First-principles data

crystal & case & method & remark & result \\
\hline
clean Ir(111) surface & surface Ir atom (bonded to H and 9 Ir, and to C and B of the adsorbate; 0.1 Å above the adsorbate-free surface's top heavy atom) beside reacted BMe3 (split into C2H6B (on Ir) and CH3 (on Ir)), θ = 0.98 nm⁻² & r2SCAN ΔSCF on r2SCAN+rVV10 geometries & its lab check passed, but had no case like this; other products may be lower & Ir 4f7/2 binding energy (referenced to the Fermi level, calibrated to one measured line) 60.66 eV; E$_B$(Ir 4f7/2) − E$_B$(substrate Ir 4f7/2) -0.15 eV; Ir 4f7/2 XPS shift due to initial-state effects, measured from the substrate's own peak -0.18 eV; final-state (screening) contribution to the Ir 4f7/2 binding energy shift from the substrate line 0.03 eV \\
gas-phase reaction TiCl3(NEtMe) → TiHCl3 + MeN=CHMe & - & ωB97M(2)//PBE0-D3(BJ) & not checked against measurements & enthalpy change of the reaction at 298 K 228.2 kJ/mol \\
gas-phase reaction GaCl2(acac) → GaCl2 + acac & acac: acetylacetonato & ωB97M(2)//PBE0-D3(BJ) & not checked against measurements & ΔH$_{diss}$(298 K) of the bond 443.7 kJ/mol \\
isolated neutral He–La atom pair & collision treated classically, repulsive wall only, lowest state found, as a function of relative translational energy & scalar-relativistic LDA & not checked against measurements & MTCS at 100 eV 1.94 Å²; MTCS at 300 eV 0.981 Å²; MTCS at 1000 eV 0.391 Å²; MTCS at 3000 eV 0.148 Å² \\
bcc W(110)/W(110) interface with 3.5 × 10¹⁴ N atoms/cm² between the two sides & lower layer first, close-packed rows parallel & PBEsol + spin-orbit coupling + Landauer transport & the same calculation in r2SCAN missed its lab check on sharp joins of pure metals; an idealized interface & specific resistance 0.797 fΩ m²; R̄ 37.3 %; area-normalized Landauer conductance 0.4678 ×10¹⁵ S/m² \\
dissociative ionization of gaseous H$_3$PO$_3$ into HOPHO$_2$ + H⁺ + 2 e⁻ by electron impact & parent molecule: phosphonic acid & B2GP-PLYP-D3(BJ)//ωB97X-D3(BJ) & not checked against measurements & thermochemical onset at 0 K 18.42 eV \\
SiH$_2$(ads) → SiH(ads) + H(ads) on Si-terminated IrSi(011) (axes b < a < c) & - & harmonic transition-state theory on optB88-vdW//rev-vdW-DF2 & the same calculation in rev-vdW-DF2 missed its lab check on barriers; no saddle, as the path falls straight to the products & lg(k$_{fwd}$/s⁻¹) at 200 °C 7.1; lg(k$_{fwd}$/s⁻¹) at 300 °C 8.1; lg(k$_{fwd}$/s⁻¹) at 400 °C 8.7; log₁₀(k_−1/s⁻¹), reverse step, per site with θ = 1 for each reacting adsorbate, T = 300 °C 8.9 \\
H$_3$O⁺-assisted cleavage of the Si–N bond of Si(NH$_2$)$_2$F-NHSiH$_3$ (a Si3N4 model cluster) by H$_3$PO$_4$ in water & 3 additional explicit water molecules, 1 M preassociated etchant, associative pathway & ωB97M-V/C-PCM//B3LYP-D4 & this method missed its lab check; the change with temperature is unreliable; probably overstates the barrier, as another protonated group would leave first; ωB97M-V's Si-N barriers are far below those from measured etch rates & log10 k (Eyring, per bond, k in s⁻¹, 80 °C, 1 M preassociated etchant) 5.4; log10 k (Eyring, per bond, k in s⁻¹, 160 °C, 1 M preassociated etchant) 6.8 \\